DFT results

Compound & Space group & Method & Result \\
\hline
Rb2HfSe3 & Cmcm & r²SCAN+rVV10 & ⟨q_Bader⟩(Rb) 0.82 e; ⟨q_Bader⟩(Hf) 2.02 e; ⟨q_Bader⟩(Se) -1.22 e \\
Ba4ZrO6 & R-3c & r2SCAN & G-modulus 38.9 GPa; Young's modulus (Y) 101 GPa; Poisson's ratio (μ) 0.30; ρ_calc 6.05 g/cm^3; bulk modulus B 82.6 GPa; universal anisotropy factor AU 0.37 \\
CaMgAu4Zn2 & R-3m & r2SCAN & 3d-projected local density of states at the Fermi level per eV per calcium atom 0.40; 5d-projected local density of states at the Fermi level per eV per gold atom 0.055; 3d-projected local density of states at the Fermi level per eV per zinc atom 0.005 \\
Sc2ZrTiP4 & P2/m & r2SCAN & main component Vzz of the EFG tensor at Zr -1.32 ×10²¹ V/m²; (Vxx − Vyy)/Vzz at the Zr site 0.49; Zr NQCC (absolute value) 5.63 MHz; Zr NQR frequency ν_NQR (highest line) 1.62 MHz; main component Vzz of the EFG tensor at Ti -0.82 ×10²¹ V/m²; (Vxx − Vyy)/Vzz at the Ti site 0.42 \\
LaY2S4 & Cmcm & r2SCAN & interband imaginary permittivity ε″ at 0.5 eV 8.8; interband imaginary permittivity ε″ at 0.75 eV 13; interband imaginary permittivity ε″ at 1 eV 7.6; interband imaginary permittivity ε″ at 1.25 eV 3.9; interband imaginary permittivity ε″ at 1.5 eV 2.1; interband imaginary permittivity ε″ at 2 eV 1.1 \\
TiNbSnC & P63mc & r2SCAN & mean Ti Bader volume 9.8 Å^3; mean Nb Bader volume 14.0 Å^3; mean Sn Bader volume 24.6 Å^3; mean C Bader volume 12.6 Å^3 \\
HfVGa & P4/nmm & r2SCAN & V–Ga nearest-neighbor distance 2.63 Å; nearest-neighbour spacing d(V–V) 2.63 Å; Hf–Ga nearest-neighbor distance 2.74 Å \\
Sc4CP2 & Pbam & r2SCAN & slope of ln(magnetic moment) vs. ln(volume) 2.51; bulk modulus B 106 GPa \\